Relaxed structures from a DFT study of O on N's site at the threading screw (c-type) dislocation in AlN (P63mc)

They can include metastable forms and reference structures, such as a clean host or a free molecule. Learned potentials proposed many of the starting structures, and made any amorphous part.

The defect in the dipole's cell (Al336N335O, charge -1), relaxed in r2SCAN:
672
Lattice="17.0646 -18.8737 2.4891 20.2065 18.8737 -2.4891 0 0 9.9566" pbc="T T T"
N 26.643 11.68 -1.412
N 15.831 14.354 -1.355
N 17.375 11.678 -1.345
N 20.459 11.692 -1.211
N 23.552 11.692 -1.234
N 18.909 14.407 -1.122
N 22.007 14.403 -1.059
Al 14.234 9.889 -1.032
Al 26.672 9.874 -0.864
Al 15.793 12.562 -0.851
Al 15.803 7.223 -0.823
Al 17.351 9.89 -0.773
N 20.452 17.11 -0.817
Al 25.122 7.18 -0.727
Al 20.454 9.888 -0.654
Al 23.562 9.885 -0.684
Al 25.118 12.575 -0.673
Al 18.902 7.192 -0.641
Al 22.012 7.187 -0.607
Al 18.897 12.589 -0.638
Al 22.006 12.584 -0.579
Al 17.35 4.505 -0.547
Al 23.581 4.485 -0.488
Al 17.331 15.285 -0.55
Al 20.457 4.496 -0.448
Al 20.448 15.28 -0.407
Al 18.906 1.81 -0.215
Al 22.021 1.803 -0.196
N 31.269 1.956 -0.092
N 4.915 4.505 -0.114
Al 23.537 -0.885 0.139
Al 1.802 0.886 0.074
Al 4.897 0.882 0.083
Al 35.962 0.888 0.108
N 7.98 4.612 0.094
Al 14.12 -0.92 0.208
Al 7.939 0.926 0.248
Al 32.767 0.977 0.217
N 9.334 2.073 0.172
N 32.846 4.553 0.19
Al 26.606 -0.934 0.336
N 9.596 7.2 0.4
Al 15.769 -3.577 0.503
Al 25.091 -3.597 0.542
Al 6.453 3.594 0.477
N 11.152 9.88 0.539
N 11.067 -4.5 0.606
N 29.803 -4.523 0.649
Al 29.673 -1.166 0.649
N 11.158 4.501 0.589
Al 11.063 1.498 0.674
N 29.682 4.5 0.697
Al 12.666 -3.527 0.831
Al 7.977 6.345 0.806
N 12.709 7.2 0.758
Al 26.607 -6.347 0.891
Al 28.122 -3.752 0.949
Al 31.321 3.562 0.874
Al 9.447 3.77 0.881
N 28.182 7.197 0.897
N 14.26 9.891 0.87
N 12.871 1.961 1.043
N 26.631 9.879 1.036
N 15.812 12.592 1.044
N 7.977 -4.487 1.059
N 31.445 -1.872 1.09
N 14.28 4.553 1.101
N 15.817 7.208 1.077
N 17.363 9.898 1.126
Al 11.13 -6.286 1.184
N 9.559 -1.739 1.224
N 26.586 4.512 1.157
Al 11.118 6.302 1.166
N 25.072 7.197 1.168
N 20.451 9.895 1.247
N 23.539 9.899 1.216
N 25.091 12.596 1.229
Al 9.571 -8.995 1.326
Al 29.748 -6.303 1.254
N 4.901 -4.477 1.345
Al 29.776 6.277 1.287
N 18.901 7.183 1.259
N 21.992 7.184 1.294
Al 12.673 8.996 1.312
N 18.907 12.607 1.262
N 21.998 12.603 1.321
N 17.357 15.315 1.342
N 17.344 4.474 1.353
N 23.533 4.476 1.415
Al 9.563 -3.621 1.515
N 6.429 -1.776 1.526
N 20.439 4.474 1.453
Al 28.221 8.979 1.478
Al 14.227 11.686 1.454
N 20.452 15.305 1.491
Al 8.015 -6.304 1.556
Al 31.302 -3.616 1.593
N 34.407 -1.737 1.587
N 15.766 1.749 1.589
N 25.003 1.766 1.618
N 27.966 1.817 1.592
Al 12.703 3.681 1.561
Al 14.237 6.344 1.576
Al 15.789 9.007 1.616
N 3.35 -1.77 1.659
N 18.872 1.769 1.686
N 21.964 1.769 1.707
Al 28.154 3.658 1.667
Al 26.65 6.308 1.662
Al 25.102 8.986 1.731
Al 17.339 11.691 1.731
Al 26.651 11.65 1.671
Al 15.768 14.389 1.695
Al 17.335 6.298 1.818
Al 18.893 8.99 1.799
Al 22 8.989 1.841
Al 23.552 11.684 1.844
Al 6.466 -3.612 1.916
Al 15.772 3.608 1.922
Al 20.445 6.293 1.925
Al 23.553 6.293 1.883
Al 20.444 11.688 1.864
N 17.3 -0.928 2.004
N 20.42 -0.923 2.001
N 23.523 -0.933 2.047
N 1.801 0.926 1.975
N 4.902 0.929 1.989
N 35.955 0.939 2.003
Al 25.102 3.603 2
Al 18.88 14.389 1.953
Al 21.998 14.38 2.018
Al 3.355 -3.601 2.069
N 14.095 -0.974 2.128
N 7.945 0.939 2.113
N 32.757 1.012 2.128
Al 18.883 3.602 2.089
Al 21.993 3.6 2.114
N 26.593 -0.96 2.214
Al 7.881 -0.888 2.223
Al 32.785 -0.897 2.192
Al 10.672 -0.722 2.202
Al 29.239 0.566 2.239
Al 14.135 0.948 2.195
N 18.872 -14.372 2.321
N 18.87 -3.609 2.272
N 21.981 -3.614 2.293
Al 4.891 -0.912 2.33
Al 35.951 -0.9 2.347
Al 17.313 0.912 2.349
Al 26.463 0.891 2.335
Al 20.436 17.072 2.254
N 15.754 -14.361 2.405
N 20.427 -6.294 2.447
N 15.752 -3.614 2.399
N 25.09 -3.632 2.448
Al 1.796 -0.907 2.361
Al 20.421 0.911 2.391
Al 23.501 0.911 2.4
N 10.971 0.995 2.432
N 6.473 3.619 2.383
N 17.32 -11.68 2.508
N 20.427 -11.678 2.481
N 18.875 -8.986 2.521
N 17.319 -6.294 2.498
N 23.539 -6.309 2.545
N 23.521 -11.652 2.603
N 15.77 -8.992 2.633
N 21.979 -8.981 2.556
N 14.209 -11.657 2.686
N 25.094 -9.008 2.735
N 14.208 -6.334 2.696
N 12.637 -3.678 2.736
Al 15.741 -1.765 2.739
Al 18.867 -1.779 2.68
Al 21.971 -1.784 2.703
Al 3.351 1.782 2.664
Al 34.391 1.786 2.749
N 9.553 3.695 2.74
N 8.023 6.323 2.706
Al 20.419 -15.296 2.846
N 26.636 -6.353 2.789
N 28.17 -3.75 2.823
Al 25.049 -1.795 2.832
Al 6.433 1.784 2.771
N 31.293 3.717 2.773
Al 17.316 -15.291 2.858
N 12.642 -8.985 2.888
Al 20.425 -4.478 2.926
N 29.685 -1.134 2.901
Al 14.209 -15.28 3.013
Al 18.875 -12.596 3.026
N 11.073 -11.669 2.997
Al 17.327 -4.476 2.976
Al 23.521 -4.49 3.014
Al 9.491 1.849 3.044
Al 4.905 4.483 2.962
Al 15.774 -12.589 3.125
Al 21.967 -12.59 3.077
Al 17.333 -9.895 3.143
Al 20.424 -9.888 3.108
Al 18.879 -7.183 3.076
Al 21.971 -7.18 3.105
N 11.083 -6.298 3.085
Al 28.099 -1.92 3.109
N 11.159 6.277 3.067
Al 23.509 -9.877 3.225
N 9.531 -8.985 3.224
Al 15.791 -7.2 3.198
N 29.778 -6.306 3.155
Al 14.242 -4.535 3.183
Al 7.975 4.52 3.225
Al 32.893 4.546 3.232
N 29.74 6.324 3.187
N 12.708 8.973 3.213
Al 14.232 -9.881 3.325
Al 25.06 -7.212 3.282
Al 26.583 -4.553 3.287
Al 12.727 -1.956 3.323
Al 31.342 1.969 3.302
Al 12.675 -12.566 3.371
N 9.423 -3.724 3.384
N 28.19 8.996 3.379
N 14.257 11.682 3.353
Al 26.63 -9.883 3.473
Al 12.678 -7.199 3.482
N 7.955 -6.328 3.457
N 31.319 -3.569 3.483
N 12.672 3.524 3.459
N 28.076 3.802 3.522
N 14.25 6.274 3.471
Al 9.564 7.191 3.472
N 15.808 8.98 3.514
Al 11.12 -9.895 3.626
Al 28.183 -7.197 3.577
N 26.598 6.348 3.565
N 25.076 9.001 3.631
Al 11.121 9.887 3.62
N 17.365 11.682 3.628
N 26.634 11.672 3.572
N 15.826 14.384 3.58
Al 11.1 -4.512 3.671
Al 29.723 -4.515 3.727
Al 11.074 4.497 3.686
N 17.349 6.271 3.717
N 18.905 8.977 3.699
N 21.996 8.984 3.743
N 23.546 11.701 3.745
Al 9.565 -7.209 3.843
N 6.427 -3.576 3.825
N 10.963 -1.373 3.802
N 29.618 1.39 3.787
N 15.788 3.564 3.813
Al 29.759 4.532 3.762
N 20.444 6.274 3.825
N 23.534 6.279 3.786
Al 12.663 7.193 3.848
N 20.455 11.691 3.766
N 25.08 3.575 3.914
Al 14.224 9.892 3.948
N 18.909 14.398 3.856
N 22.008 14.404 3.92
N 3.339 -3.572 3.969
N 18.886 3.575 3.988
N 21.983 3.574 4.014
Al 28.218 7.202 3.966
Al 31.087 -1.734 4.149
N 7.903 -0.869 4.07
N 32.797 -0.847 4.101
N 14.127 0.868 4.11
Al 26.662 9.876 4.119
Al 15.786 12.584 4.109
Al 7.965 -4.596 4.175
Al 9.286 -2.056 4.207
N 4.881 -0.877 4.23
N 35.955 -0.871 4.24
N 26.522 0.837 4.183
N 17.308 0.879 4.242
Al 27.947 2.058 4.201
Al 14.2 4.49 4.155
Al 15.777 7.195 4.154
Al 17.339 9.887 4.202
N 20.472 17.106 4.156
N 1.794 -0.878 4.26
N 20.422 0.882 4.29
N 23.51 0.881 4.303
Al 12.464 1.77 4.269
Al 26.613 4.607 4.294
Al 18.887 7.19 4.335
Al 25.09 7.223 4.256
Al 20.446 9.888 4.324
Al 23.55 9.898 4.296
Al 18.894 12.583 4.339
Al 25.116 12.581 4.305
Al 4.898 -4.504 4.423
Al 17.316 4.497 4.428
Al 21.996 7.193 4.373
Al 22.003 12.587 4.4
Al 17.336 15.269 4.426
Al 20.437 4.499 4.53
Al 23.547 4.498 4.489
N 15.805 -1.821 4.634
N 18.888 -1.809 4.579
N 21.988 -1.812 4.604
Al 34.342 -1.789 4.612
N 3.385 1.81 4.564
Al 15.709 1.806 4.609
N 34.474 1.842 4.639
Al 20.452 15.277 4.568
N 20.428 -15.262 4.747
Al 3.342 -1.808 4.743
Al 6.429 -1.81 4.662
N 25.082 -1.822 4.731
N 6.52 1.807 4.672
N 17.317 -15.255 4.758
N 20.436 -4.499 4.827
Al 18.862 1.81 4.757
Al 21.975 1.813 4.794
Al 25.073 1.811 4.766
N 14.202 -15.237 4.908
N 18.879 -12.575 4.926
N 17.331 -4.503 4.876
N 23.545 -4.51 4.917
O 27.946 -2.019 4.933
N 9.701 1.854 4.901
N 4.941 4.497 4.865
N 15.766 -12.564 5.024
N 21.985 -12.573 4.978
N 17.331 -9.89 5.043
N 20.434 -9.884 5.009
N 18.883 -7.192 4.977
N 21.988 -7.191 5.006
N 23.537 -9.883 5.124
N 15.79 -7.22 5.097
N 14.267 -4.609 5.079
Al 17.347 -0.879 5.077
Al 20.436 -0.88 5.081
Al 23.527 -0.876 5.132
Al 1.822 0.886 5.052
Al 4.935 0.88 5.072
Al 36 0.891 5.073
N 31.594 2.114 5.13
N 8.059 4.512 5.116
N 32.929 4.642 5.125
Al 17.31 -17.087 5.159
N 14.214 -9.865 5.223
N 25.092 -7.22 5.179
N 26.631 -4.558 5.18
N 12.912 -2.071 5.156
Al 14.306 -0.924 5.234
Al 26.615 -0.865 5.246
Al 8.129 0.92 5.177
Al 32.959 0.943 5.22
N 12.658 -12.517 5.261
Al 18.873 -14.394 5.399
N 26.664 -9.894 5.373
N 12.65 -7.198 5.384
Al 18.887 -3.575 5.352
Al 21.984 -3.579 5.373
N 9.61 7.191 5.37
Al 15.772 -14.388 5.485
N 11.093 -9.875 5.527
N 28.223 -7.208 5.477
Al 20.432 -6.276 5.527
Al 15.792 -3.592 5.465
Al 25.072 -3.586 5.534
Al 6.478 3.578 5.471
N 11.156 9.88 5.519
Al 17.333 -11.693 5.586
Al 20.425 -11.689 5.56
Al 18.883 -8.984 5.599
Al 21.974 -8.979 5.637
Al 17.341 -6.283 5.573
Al 23.529 -6.285 5.626
N 11.088 -4.498 5.571
N 29.761 -4.494 5.62
Al 29.876 1.496 5.622
N 11.18 4.499 5.58
Al 23.511 -11.676 5.692
Al 15.798 -8.997 5.713
N 9.537 -7.195 5.744
Al 11.182 -1.499 5.654
N 29.749 4.519 5.653
N 12.706 7.189 5.745
Al 14.238 -11.666 5.76
Al 25.074 -8.998 5.816
Al 14.268 -6.345 5.789
Al 9.581 3.526 5.803
Al 8.018 6.291 5.777
N 14.26 9.882 5.846
Al 26.619 -6.319 5.868
Al 12.799 -3.769 5.866
Al 28.126 -3.615 5.872
Al 31.458 3.781 5.898
N 28.19 7.207 5.868
Al 12.679 -8.99 5.966
N 9.374 -1.959 6.02
N 28.052 1.947 6.035
N 14.269 4.486 6.037
N 15.811 7.188 6.05
N 26.644 9.9 6.018
N 15.847 12.541 6.01
Al 11.127 -11.672 6.081
Al 11.129 -6.301 6.15
N 7.965 -4.55 6.079
N 31.245 -1.772 6.103
N 17.37 9.874 6.101
Al 29.727 -6.279 6.239
N 12.685 1.739 6.205
N 26.62 4.545 6.193
Al 11.116 6.283 6.156
N 18.905 7.176 6.236
N 25.083 7.207 6.157
N 20.456 9.89 6.226
N 23.545 9.903 6.197
N 18.919 12.595 6.241
N 25.104 12.607 6.205
Al 9.574 -8.992 6.302
N 4.9 -4.47 6.323
N 17.347 4.476 6.331
Al 29.782 6.29 6.265
N 21.999 7.181 6.274
Al 12.675 8.988 6.291
N 22.008 12.603 6.3
N 17.388 15.298 6.335
N 20.451 4.47 6.432
N 23.553 4.466 6.391
Al 14.237 11.677 6.423
Al 9.542 -3.68 6.54
Al 31.294 -3.6 6.497
N 34.455 -1.775 6.52
N 15.819 1.777 6.513
Al 12.683 3.62 6.493
Al 14.232 6.301 6.53
Al 28.229 8.99 6.456
N 20.472 15.304 6.467
Al 8.01 -6.341 6.558
N 3.368 -1.766 6.644
N 6.478 -1.747 6.558
Al 28.207 3.634 6.638
Al 15.788 8.991 6.588
Al 26.676 11.683 6.649
N 25.152 1.741 6.661
N 18.9 1.772 6.659
N 22.011 1.767 6.694
Al 26.667 6.331 6.671
Al 25.111 8.999 6.714
Al 17.36 11.658 6.711
Al 15.844 14.29 6.7
Al 17.338 6.297 6.796
Al 18.901 8.98 6.778
Al 22.008 8.987 6.82
Al 20.457 11.683 6.844
Al 23.565 11.69 6.822
Al 6.473 -3.605 6.895
Al 15.781 3.612 6.9
Al 20.452 6.29 6.904
Al 23.564 6.289 6.862
Al 18.91 14.376 6.935
N 17.347 -0.927 6.983
N 20.453 -0.922 6.981
N 23.578 -0.93 7.028
N 1.831 0.926 6.953
N 4.948 0.931 6.967
N 36.009 0.937 6.978
Al 25.133 3.599 6.991
Al 22.016 14.38 6.996
N 17.342 -17.055 7.057
Al 3.36 -3.598 7.051
N 26.809 -0.955 7.146
N 14.301 -0.939 7.1
N 8.154 0.976 7.098
N 32.987 0.955 7.088
Al 18.894 3.603 7.065
Al 22.011 3.599 7.099
Al 8.109 -0.946 7.167
Al 33.021 -0.859 7.223
Al 30.28 -0.738 7.19
Al 11.579 0.716 7.185
Al 14.368 0.888 7.21
Al 20.471 17.07 7.238
N 18.888 -14.372 7.299
N 18.887 -3.608 7.252
N 21.998 -3.61 7.272
Al 1.815 -0.907 7.339
Al 4.929 -0.909 7.313
Al 35.993 -0.903 7.317
Al 17.358 0.914 7.324
Al 26.858 0.982 7.292
N 30.027 0.956 7.329
N 15.779 -14.354 7.384
N 20.437 -6.295 7.426
N 15.775 -3.617 7.371
N 25.116 -3.612 7.431
N 11.273 -0.999 7.416
Al 20.457 0.912 7.37
Al 23.588 0.912 7.378
N 6.495 3.616 7.367
N 17.331 -11.676 7.486
N 20.44 -11.682 7.461
N 18.883 -8.986 7.5
N 21.99 -8.987 7.536
N 17.33 -6.296 7.474
N 23.549 -6.3 7.526
N 23.547 -11.681 7.588
N 15.78 -8.982 7.613
Al 3.379 1.782 7.639
N 14.232 -11.628 7.659
N 25.101 -9.009 7.713
N 14.225 -6.32 7.69
N 12.695 -3.693 7.726
Al 18.899 -1.778 7.663
Al 22.011 -1.778 7.683
Al 6.506 1.767 7.706
N 9.61 3.678 7.708
N 31.346 3.722 7.746
N 8.037 6.333 7.669
Al 17.334 -15.29 7.837
Al 20.437 -15.296 7.824
N 26.651 -6.346 7.759
N 28.202 -3.697 7.756
Al 15.814 -1.782 7.76
Al 25.157 -1.756 7.777
Al 34.473 1.799 7.766
N 12.648 -8.973 7.867
Al 20.44 -4.477 7.905
Al 4.918 4.477 7.944
Al 14.236 -15.27 7.977
Al 18.884 -12.595 8.005
N 11.091 -11.653 7.985
Al 17.342 -4.48 7.952
Al 23.542 -4.475 7.997
Al 12.754 -1.849 8.031
Al 31.403 1.873 8.028
Al 15.785 -12.581 8.099
Al 21.981 -12.598 8.059
Al 17.339 -9.892 8.123
Al 20.432 -9.89 8.087
Al 18.887 -7.183 8.055
Al 21.981 -7.181 8.083
N 11.088 -6.273 8.051
N 29.779 -6.297 8.14
N 11.163 6.298 8.058
Al 23.523 -9.892 8.201
N 9.538 -8.966 8.203
Al 15.802 -7.194 8.186
Al 14.271 -4.519 8.211
Al 26.616 -4.543 8.242
Al 8.004 4.534 8.154
N 29.734 6.263 8.166
N 12.714 8.982 8.19
Al 14.242 -9.863 8.306
Al 25.072 -7.209 8.257
Al 9.521 1.956 8.296
Al 32.911 4.529 8.256
N 14.275 11.668 8.324
Al 12.714 -12.517 8.358
Al 26.635 -9.892 8.449
N 31.462 -3.73 8.382
N 9.574 -3.523 8.438
Al 28.176 -1.969 8.355
N 12.825 3.724 8.363
N 14.292 6.328 8.431
N 28.195 8.975 8.357
Al 12.682 -7.188 8.456
N 7.996 -6.27 8.453
N 28.209 3.444 8.548
Al 9.566 7.194 8.455
N 15.824 8.993 8.489
Al 11.125 -9.88 8.609
Al 28.19 -7.194 8.56
Al 11.146 4.511 8.646
N 26.649 6.263 8.562
N 25.095 8.978 8.611
Al 11.123 9.882 8.597
Al 11.172 -4.496 8.669
Al 29.781 -4.493 8.707
N 29.917 -1.465 8.725
N 17.364 6.278 8.699
N 18.914 8.976 8.679
N 22.004 8.979 8.721
Al 9.583 -7.19 8.834
N 6.459 -3.561 8.786
N 11.286 1.374 8.78
N 15.821 3.577 8.81
Al 29.789 4.442 8.753
N 20.457 6.272 8.804
N 23.55 6.265 8.76
Al 12.681 7.206 8.814
N 3.361 -3.571 8.949
N 25.104 3.548 8.881
N 18.91 3.574 8.964
N 22.006 3.57 8.996
Al 28.234 7.174 8.956
Al 8.046 -4.489 9.133
N 8.117 -0.865 9.082
N 32.963 -0.875 9.061
N 14.346 0.87 9.056
Al 31.566 -2.059 9.233
Al 9.776 -1.769 9.244
N 1.822 -0.878 9.238
N 4.937 -0.876 9.206
N 36.003 -0.871 9.216
N 26.756 0.811 9.232
N 17.369 0.879 9.223
Al 12.962 2.057 9.188
Al 26.715 4.449 9.229
Al 14.282 4.596 9.154
N 20.457 0.88 9.267
N 23.57 0.868 9.267
Al 4.929 -4.493 9.399
N 3.356 1.812 9.538
Al 6.534 -1.803 9.579
N 18.87 -1.806 9.563
N 21.987 -1.812 9.581
Al 34.445 -1.8 9.649
N 6.441 1.823 9.601
N 17.331 -15.254 9.738
N 20.441 -15.261 9.724
Al 3.38 -1.806 9.714
N 15.731 -1.806 9.661
N 25.088 -1.828 9.677
Al 28.45 1.525 9.72
Al 15.818 1.811 9.65
Al 25.176 1.782 9.675
N 34.399 1.825 9.666
N 20.43 -4.496 9.805
N 14.223 -15.236 9.883
N 18.881 -12.572 9.905
N 17.309 -4.494 9.854
N 23.546 -4.51 9.897
N 12.549 -1.853 9.888
N 15.77 -12.558 10
N 21.99 -12.578 9.958
N 17.324 -9.88 10.023
N 20.432 -9.883 9.988
N 18.874 -7.187 9.956
N 21.984 -7.19 9.983
Al 17.341 -17.086 10.141
N 23.534 -9.886 10.098
N 15.765 -7.19 10.082
N 26.623 -4.614 10.137
N 14.189 -4.512 10.102
Al 17.315 -0.878 10.065
Al 20.432 -0.882 10.057
N 14.21 -9.862 10.204
N 25.085 -7.234 10.154
N 28.004 -2.076 10.2
N 12.67 -12.531 10.255
Al 18.877 -3.574 10.329
Al 21.984 -3.579 10.349
Al 18.883 -14.392 10.377
N 26.664 -9.893 10.351
N 12.635 -7.192 10.354
Al 15.783 -14.38 10.46
Al 20.428 -11.689 10.538
N 11.088 -9.887 10.507
N 28.225 -7.215 10.462
Al 20.428 -6.274 10.504
Al 17.334 -11.687 10.564
Al 18.88 -8.98 10.577
Al 21.973 -8.978 10.612
Al 17.33 -6.274 10.555
Al 23.528 -6.287 10.6
Al 14.242 -11.664 10.746
Al 23.516 -11.677 10.661
Al 15.787 -8.981 10.693
N 9.54 -7.193 10.731
Al 25.07 -9.005 10.792
Al 14.227 -6.293 10.762
Al 12.673 -8.987 10.944
Al 11.119 -11.694 11.055
N 17.313 -17.058 12.041
